the reaction Ru(CH2CHCHCH2)(PhEt)* → Ru(CH2CHCHCH2)* + PhEt* on Ru(0001) precovered with 7.5 NH per nm², 1.59 nm² cell, PhEt: ethylbenzene / harmonic transition-state theory on optB88-vdW//rev-vdW-DF2 (remark: the same calculation in rev-vdW-DF2 missed its lab check on clean surfaces' barriers; the saddle is mainly another motion than the bond's breaking; may be too fast, as any rise to the separated fragments isn't counted) / log10 of the forward rate constant in s⁻¹ at 200 °C: 9.7 / log10 of the forward rate constant in s⁻¹ at 300 °C: 10.3 / log10 of the forward rate constant in s⁻¹ at 400 °C: 10.8 / log₁₀ of the reaction probability per gas-surface collision at 300 °C, without blocking by the layer: -0.2